Computed values

An O atom (bonded to 2 Ga and 1 Zn; 2.55 Å from the defect) at an O vacancy holding one H (charge +1; as H on metal; the missing O was bonded to 2 In, 1 Ga and 1 Zn; nearest metals In at 2.0 Å, Zn at 2.2 Å, In at 2.8 Å, Ga at 3.3 Å and Ga at 3.5 Å) in a-InGaZnO₄ cooled at a rate of 270 × 10¹² K/s was studied in r2SCAN (remark: such values missed their lab check; a learned potential made the glass; includes a lasting rearrangement of the glass), where its ¹⁷O NMR quadrupolar coupling parameter C_Q equals 4.72 MHz and its η (EFG) equals 0.26.

Ca substituting for Si in tetragonal GeSi₃ (P4̄m2, no. 115) (an ordered alloy, on the 2g site with 2 Si + 2 Ge neighbours at a mean 2.38 Å) was studied in r²SCAN with HSE06 band edges (remark: a charge may not be stable; a further charge may be stable; this method missed its lab check), where its lowest stable net charge equals -2 e.